DFT results

1. Sn2GeSeTe2 in P-3m1, -0.8% (0001) biaxial strain: PBE ⟨σ_∥⟩ (tension positive) -0.548 GPa
2. IrRh2Al3 in C2/m, -3.6% biaxial strain in the (001) plane: PBEsol ⟨σ_∥⟩ (tension positive) -19.03 GPa
3. Zn3STe2 in Cm, under biaxial strain of +3% in the (010) plane, other dimensions fixed: PBE ⟨σ_∥⟩ (tension positive) 3.143 GPa
4. BaSnZr2O6 in Pmm2, under biaxial strain of -3.6% in the (010) plane, other dimensions fixed: PBE ⟨σ_∥⟩ (tension positive) -12.94 GPa
5. Co3ZnSi5 in P3m1, +1.2% (0001) biaxial strain: PBE ⟨σ_∥⟩ (tension positive) 2.650 GPa
6. NaPb3 in P4/mmm, under biaxial strain of -2.25% in the (110) plane, other dimensions fixed: PBEsol ⟨σ_∥⟩ (tension positive) -2.131 GPa
7. NiAl2In in P2/m, +1.2% (001) biaxial strain: PBE ⟨σ_∥⟩ (tension positive) 1.565 GPa
8. SnGe2SiO8 in C2/m, +3% (001) biaxial strain: LDA ⟨σ_∥⟩ (tension positive) 11.66 GPa
9. Ge2Ga2Te5 in P-3m1, -1.2% (0001) biaxial strain: LDA ⟨σ_∥⟩ (tension positive) -1.141 GPa
10. HfSeS in P-3m1, -3% (0001) biaxial strain: PBE+D3(BJ) ⟨σ_∥⟩ (tension positive) -4.608 GPa
11. Pt2GeSi in Pmma, -1% (001) biaxial strain: PBEsol ⟨σ_∥⟩ (tension positive) -2.917 GPa
12. Pb2HfTiO6 in Fm-3m, -2.25% (001) biaxial strain: PBEsol ⟨σ_∥⟩ (tension positive) -9.371 GPa
13. FeNiB2 in Pmn21, +2% biaxial strain in the (001) plane, other dimensions held: PBEsol ⟨σ_∥⟩ (tension positive) 12.56 GPa
14. hcp Cu in P6_3/mmc, +0.8% (0001) biaxial strain: PBE+D3(BJ) (remark: doubtful) ⟨σ_∥⟩ (tension positive) 3.000 GPa
15. Ni2Cu3Al2 in R3m, -2% biaxial strain in the (0001) plane: PBEsol (remark: doubtful) ⟨σ_∥⟩ (tension positive) -6.641 GPa
16. Cu3PS4 in Pm, +0.8% (001) biaxial strain: PBEsol (remark: doubtful) ⟨σ_∥⟩ (tension positive) 1.390 GPa
17. Mg14AlSb in P-6m2, -2.4% (10-10) biaxial strain: PBE ⟨σ_∥⟩ (tension positive) -1.844 GPa
18. ZrBeSi in P6_3/mmc, -2% (11-20) biaxial strain: PBEsol ⟨σ_∥⟩ (tension positive) -7.333 GPa
19. Ge5Si3 in Cm, under biaxial strain of +3% in the (001) plane, other dimensions fixed: r²SCAN ⟨σ_∥⟩ (tension positive) 5.331 GPa
20. 24R-SiC in R3m, +1.2% biaxial strain in the (0001) plane: LDA ⟨σ_∥⟩ (tension positive) 6.986 GPa
21. InGa3O6 in R3, under biaxial strain of +2.4% in the (0001) plane, other dimensions fixed: GFN1-xTB (tight binding) ⟨σ_∥⟩ (tension positive) 6.717 GPa
22. GeSiO4 in P2_1, -1.5% (001) biaxial strain: rigid-ion Morse (force field) ⟨σ_∥⟩ (tension positive) -0.282 GPa
23. SnGeO4 in P2/c, under biaxial strain of +2% in the (001) plane, other dimensions fixed: PBE ⟨σ_∥⟩ (tension positive) 7.642 GPa
24. cuprite (Cu2O), under biaxial strain of +2.4% in the (001) plane, other dimensions fixed: PBEsol (remark: doubtful) ⟨σ_∥⟩ (tension positive) 5.788 GPa
25. MgCuO2 in P-6m2, +1% (0001) biaxial strain: PBEsol (remark: doubtful) ⟨σ_∥⟩ (tension positive) 1.960 GPa
26. Cs2Al2SO3 in R-3m, +1.5% (0001) biaxial strain: PBE ⟨σ_∥⟩ (tension positive) 2.805 GPa
27. Hg2Sb2Te5 in P-3m1, -1% (0001) biaxial strain: PBE+D3(BJ) ⟨σ_∥⟩ (tension positive) -0.537 GPa
28. Ti2TaNbRu4 in P4/mmm, +1.6% (001) biaxial strain: PBEsol ⟨σ_∥⟩ (tension positive) 3.982 GPa
29. Sn5SiGe6 in P31m, +2% (0001) biaxial strain: PBE ⟨σ_∥⟩ (tension positive) 2.165 GPa
30. BaPbHf2O6 in P4/mmm, -4.5% (001) biaxial strain: PBEsol ⟨σ_∥⟩ (tension positive) -23.10 GPa
31. HfWO5 in Pm, +3% (100) biaxial strain: PBEsol ⟨σ_∥⟩ (tension positive) 5.854 GPa
32. SiO2 in P6_222, +2% (11-20) biaxial strain: r²SCAN ⟨σ_∥⟩ (tension positive) 4.494 GPa